DFT results

With RPBE on rescaled PBEsol geometries, we obtain for a suspended 0.93 nm diameter [10-10]-oriented nanowire of hexagonal Co [P6₃/mmc, hexagonal] (28 atoms per repeat) a largest local magnetic moment on any atom of 1.90 μ_B, a minimum local magnetic moment (negative if antiparallel to the largest) of 1.67 μ_B and a net total of the atom-resolved magnetic moments (28-atom cell) of 49.32 μ_B. Calculations on a free-standing 0.66 nm thick (111) film of Rh [Fm-3m] (3 atomic layers, with 8 H atoms/nm² adsorbed in an ordered layer on the top face) with r2SCAN (remark: magnetic here, unlike the bulk, perhaps spuriously; functionals differ widely on its moments) yield a largest local magnetic moment on any atom of 0.65 μ_B, a minimum local magnetic moment (negative if antiparallel to the largest) of 0.00 μ_B and a net total of the atom-resolved magnetic moments (7-atom cell) of 3.13 μ_B.